La2NiTiO6 [R-3] by r2SCAN+U (remark: has imaginary modes) => phonon cutoff frequency 729 1/cm